Calculated properties

Pt, V<sub>Pt</sub>-mediated Pd<sub>Pt</sub> diffusion, path: the lowest for long-range travel by DFT-PBEsol (remark: a rival form or path lies close; this method missed its lab check) => migration volume ΔV<sub>m</sub> = ∂E<sub>m</sub>/∂P 2.7 Å3, rate of change of the diffusion barrier with equibiaxial tensile strain in the (111) plane, lowest value over orientations -58 meV/%, rate of change of the diffusion barrier with equibiaxial tensile strain in the (111) plane, highest value over orientations -19 meV/%, minimum strain derivative of the migration barrier over orientations, uniaxial stress along [100] (tensile strain positive) -103 meV/%, maximum strain derivative of the migration barrier over orientations, uniaxial stress along [100] (tensile strain positive) 45 meV/%
zinc blende ZnS in F-43m, cubic, interstitial boron diffusion, path: the lowest for long-range travel, charge -1 by DFT-r2SCAN (remark: a rival form or path lies close; not checked against measurements) => migration volume ΔV<sub>m</sub> = ∂E<sub>m</sub>/∂P -1.3 Å3, rate of change of the diffusion barrier with equibiaxial tensile strain in the (001) plane, lowest value over orientations -83 meV/%, rate of change of the diffusion barrier with equibiaxial tensile strain in the (001) plane, highest value over orientations 117 meV/%, minimum strain derivative of the migration barrier over orientations, uniaxial stress along [110] (tensile strain positive) -81 meV/%, maximum strain derivative of the migration barrier over orientations, uniaxial stress along [110] (tensile strain positive) 80 meV/%
cuprite (Cu<sub>2</sub>O), interstitial germanium diffusion, path: the lowest for long-range travel, charge +2 by DFT-PBEsol (remark: a rival form or path lies close; not checked against measurements) => migration volume ΔV<sub>m</sub> = ∂E<sub>m</sub>/∂P -6.5 Å3, rate of change of the diffusion barrier with equibiaxial tensile strain in the (001) plane, lowest value over orientations 8 meV/%, rate of change of the diffusion barrier with equibiaxial tensile strain in the (001) plane, highest value over orientations 23 meV/%, minimum strain derivative of the migration barrier over orientations, uniaxial stress along [110] (tensile strain positive) -27 meV/%, maximum strain derivative of the migration barrier over orientations, uniaxial stress along [110] (tensile strain positive) 29 meV/%
CuAu-I ordered In<sub>0.5</sub>Ga<sub>0.5</sub>As, interstitial bromine diffusion, an ordered alloy, path: the lowest for long-range travel within one plane, charge +1 by DFT-r2SCAN (remark: a rival form or path lies close; not checked against measurements) => migration volume ΔV<sub>m</sub> = ∂E<sub>m</sub>/∂P 4.5 Å3, biaxial strain sensitivity of the activation energy for migration, (001) plane, tension positive -71 meV/%, minimum strain derivative of the migration barrier over orientations, for tensile strain under uniaxial stress along [100] of the tetragonal cell -91 meV/%, max. dE_m/dε over orientations (uniaxial stress ∥ [100], tetragonal cell, tensile ε > 0) 21 meV/%
zinc-blende InP in F-43m, Ga migration by the interstitial mechanism, path: the lowest for long-range travel, charge +3 by DFT-PBEsol (remark: the same calculation in r2SCAN missed its lab check) => migration volume ΔV<sub>m</sub> = ∂E<sub>m</sub>/∂P 9.4 Å3, rate of change of the diffusion barrier with equibiaxial tensile strain in the (001) plane, lowest value over orientations -55 meV/%, rate of change of the diffusion barrier with equibiaxial tensile strain in the (001) plane, highest value over orientations 6 meV/%, minimum strain derivative of the migration barrier over orientations, uniaxial stress along [110] (tensile strain positive) -27 meV/%, maximum strain derivative of the migration barrier over orientations, uniaxial stress along [110] (tensile strain positive) 21 meV/%
zinc blende SiC, interstitial vanadium diffusion, path: the lowest for long-range travel, charge +2 by DFT-r2SCAN (remark: a change of spin could lower the barrier; a rival form or path lies close; not checked against measurements) => migration volume ΔV<sub>m</sub> = ∂E<sub>m</sub>/∂P 2.4 Å3, rate of change of the diffusion barrier with equibiaxial tensile strain in the (001) plane, lowest value over orientations -116 meV/%, rate of change of the diffusion barrier with equibiaxial tensile strain in the (001) plane, highest value over orientations 16 meV/%, minimum strain derivative of the migration barrier over orientations, uniaxial stress along [110] (tensile strain positive) -148 meV/%, maximum strain derivative of the migration barrier over orientations, uniaxial stress along [110] (tensile strain positive) 109 meV/%